First-principles data

r2SCAN+U run on monoclinic RaCuOsO₅ (space group C2/c) finished: electronic density of states N(EF) with SO coupling = 0.28 per eV per atom
DFT (r2SCAN) run on ZrNiIrGa (space group I-4m2) finished: electronic density of states N(EF) with SO coupling = 0.37 per eV per atom